With HSE, we obtain for Zn interstitial near the amorphous Al₂O₃/amorphous InGaZn₄O₇ interface (1.9 Å into the amorphous InGaZn4O7 from interface 1, bonded to 4 O at charge +2) (remark: one site in one model; shallow levels aren't counted; includes a wider rearrangement of the stack; the defect moves or rebonds away from this site) an only stable charge state within the gap of amorphous InGaZn₄O₇ of 2 e.

Calculations on carbon substituting for oxygen near the interface of amorphous HfO₂ on amorphous InGaZn₄O₇ (6.2 Å from interface 1 on the amorphous InGaZn₄O₇ side) with TASK (remark: one site in one model; shallow levels aren't counted; includes a wider rearrangement of the stack) yield an only stable charge state within the gap of amorphous InGaZn₄O₇ of 6 e.